GGA-PBE run on Laves phase Bi2Cs in Fd-3m, no. 227 (remark: doubtful) finished: density of states N(E) averaged over approximately E_F ± 0.2 eV = 0.729 states/eV per atom
GGA-PBEsol run on Al4PtRhMo2 in R-3m, no. 166, at 12 GPa finished: density of states N(E) averaged over approximately E_F ± 0.2 eV = 1.199 states/eV per atom, maximum atom-resolved spin moment = 0.015 Bohr magnetons
GGA-PBE run on Li2CdGe in Fm-3m finished: density of states N(E) averaged over approximately E_F ± 0.2 eV = 0.331 states/eV per atom, average Fermi velocity = 8.812 10⁵ m/s
DFT-LDA run on Al4Cu3 in C2/m, no. 12, on the lattice of Ni3Al4 finished: density of states N(E) averaged over approximately E_F ± 0.2 eV = 0.330 states/eV per atom
RPBE run on WNbS2Se2 in P-6m2, no. 187, +1% biaxial strain in the (0001) plane finished: density of states N(E) averaged over approximately E_F ± 0.2 eV = 0.506 states/eV per atom
GGA-PBE run on PdCoSi2 in P21, no. 4, on the lattice of CoNiSi2 finished: density of states N(E) averaged over approximately E_F ± 0.2 eV = 0.371 states/eV per atom
GGA-PBE run on CuInO2 (copper indium oxide) in Cmc21, no. 36, at 2.5 GPa finished: density of states N(E) averaged over approximately E_F ± 0.2 eV = 0.184 states/eV per atom
GGA-PBE run on Ga3B2P3Sb2 in R3m (remark: doubtful: the k-mesh, or the interpolation on it, may be too coarse) finished: density of states N(E) averaged over approximately E_F ± 0.2 eV = 0.109 states/eV per atom
GGA-PBEsol run on ZrTi3Si4 in Pmm2 (remark: doubtful) finished: density of states N(E) averaged over approximately E_F ± 0.2 eV = 0.477 states/eV per atom
GGA-PBEsol run on Sn2Mg2As3 in R3m, no. 160, -3% biaxial strain in the (10-10) plane finished: density of states N(E) averaged over approximately E_F ± 0.2 eV = 0.324 states/eV per atom
GGA-PBE run on NiCrTe2 in P-3m1, no. 164 finished: density of states N(E) averaged over approximately E_F ± 0.2 eV = 0.629 states/eV per atom, average Fermi velocity = 3.930 10⁵ m/s, spin polarization near E_F = 36.32 %, maximum atom-resolved spin moment = 2.784 Bohr magnetons
PBE+D3(BJ) run on SnMo3S8, sheet finished: density of states N(E) averaged over approximately E_F ± 0.2 eV = 0.443 states/eV per atom